Relaxed structures from a DFT study of the aqueous equilibrium [Te(C3H2O4)(OH)5]⁻ ⇌ [TeO(C3H2O4)(OH)4]²⁻ + H⁺; ligand, in any protonation state: malonate

They can include metastable forms and fragments. Learned potentials proposed many of the starting structures.

A dissolved species (3 C, 6 H, 9 O and 1 Te atoms, charge -2, singlet), relaxed in B3LYP-D4 in a continuum of water:
19
pbc="F F F"
Te -1.826 -0.214 0.487
O 1.891 0.893 1.386
C 2.664 0.95 0.386
O 3.739 1.593 0.34
C 2.278 0.169 -0.895
C 1.032 -0.645 -0.672
O -0.068 0.062 -0.724
O 1.072 -1.849 -0.397
H 3.116 -0.483 -1.177
H 2.117 0.904 -1.698
O -3.37 -0.401 1.481
O -0.605 0.087 2.003
O -1.87 1.775 0.296
O -1.438 -2.156 0.464
O -2.63 -0.342 -1.345
H 0.305 0.375 1.701
H -2.307 1.99 -0.547
H -0.506 -2.271 0.142
H -3.593 -0.438 -1.229

A dissolved species (3 C, 4 H, 8 O and 1 Te atoms, charge -2, singlet), relaxed in B3LYP-D4 in a continuum of water:
16
pbc="F F F"
Te -0.197 -1.165 -0.588
O 0.794 -0.466 1.215
C 1.027 0.773 1.543
O 1.593 1.052 2.602
C 0.622 1.883 0.584
C -0.795 1.842 0.032
O -1.243 0.735 -0.487
O -1.492 2.859 0.054
H 1.299 1.808 -0.285
H 0.785 2.849 1.071
O 1.13 -0.36 -1.605
O -1.221 -1.601 -2.247
O -1.526 -1.826 0.536
O 0.881 -2.844 -0.487
H -2.045 -2.049 -1.987
H 0.387 -3.491 0.048

A dissolved species (3 C, 4 H, 8 O and 1 Te atoms, charge -2, singlet), relaxed in B3LYP-D4 in a continuum of water:
16
pbc="F F F"
Te -1.821 0.326 -0.541
O 3.297 -1.215 0.846
C 2.127 -0.965 0.496
O 1.228 -1.85 0.308
C 1.716 0.506 0.284
C 0.717 0.925 1.35
O -0.551 0.638 1.201
O 1.111 1.472 2.384
H 1.275 0.602 -0.718
H 2.6 1.148 0.358
O -0.915 -1.334 -0.876
O -3.187 0.208 0.682
O -1.126 1.849 -1.295
O -2.941 -0.021 -2.151
H -0.029 -1.487 -0.325
H -3.501 -0.803 -2.002

A dissolved species (3 C, 4 H, 8 O and 1 Te atoms, charge -2, singlet), relaxed in B3LYP-D4 in a continuum of water:
16
pbc="F F F"
Te -0.65 1.237 0.311
O 0.32 -0.489 1.214
C 0.503 -1.653 0.662
O 1.018 -2.578 1.294
C 0.045 -1.873 -0.77
C 0.437 -0.809 -1.779
O 0.227 0.446 -1.486
O 0.922 -1.128 -2.864
H 0.408 -2.846 -1.117
H -1.059 -1.896 -0.748
O -1.062 2.822 -0.567
O 1.242 1.843 0.685
O -2.188 0.21 0.125
O -1.095 1.718 2.194
H 1.309 2.731 0.29
H -0.378 2.266 2.556

A dissolved species with 12 outer waters (3 C, 30 H, 21 O and 1 Te atoms, charge -2, singlet), relaxed in B3LYP-D4 in a continuum of water:
55
pbc="F F F"
Te -0.779 0.173 -0.051
O 2.956 1.299 0.667
C 3.597 1.579 -0.378
O 4.653 2.27 -0.404
C 3.095 1.062 -1.742
C 1.921 0.143 -1.549
O 0.793 0.77 -1.343
O 2.043 -1.087 -1.516
H 3.916 0.54 -2.249
H 2.804 1.935 -2.345
O -2.173 -0.309 1.097
O 0.59 0.287 1.374
O -0.981 2.125 0.078
O -0.284 -1.71 -0.39
O -1.822 0.185 -1.741
H 1.459 0.668 1.045
H -1.951 2.345 0.006
H 0.593 -1.724 -0.855
H -2.783 0.093 -1.5
O -3.138 1.615 2.649
H -2.79 0.854 2.102
H -3.807 1.233 3.236
O 5.627 3.193 1.978
H 6.449 3.645 1.739
H 5.267 2.855 1.119
O -1.033 -1.646 -3.669
H -1.322 -1.011 -2.974
H -1.752 -1.639 -4.317
O -2.279 -3.631 -0.356
H -1.569 -2.982 -0.558
H -2.388 -3.508 0.612
O 5.989 2.819 -2.719
H 6.596 3.536 -2.487
H 5.499 2.623 -1.881
O -0.433 1.764 3.593
H -1.389 1.788 3.379
H -0.044 1.272 2.841
O -4.319 -0.158 -0.621
H -4.527 -1.066 -0.951
H -3.713 -0.306 0.143
O -3.678 2.653 0.118
H -4.061 1.874 -0.325
H -3.679 2.403 1.07
O 4.614 -2.201 -1.343
H 4.516 -2.967 -0.759
H 3.71 -1.823 -1.408
O -2.15 -2.682 2.284
H -2.182 -1.777 1.859
H -2.837 -2.675 2.968
O -4.563 -2.733 -1.548
H -3.747 -3.098 -1.115
H -5.294 -3.26 -1.191
O 0.536 -2.031 3.023
H -0.378 -2.339 2.853
H 0.621 -1.239 2.453
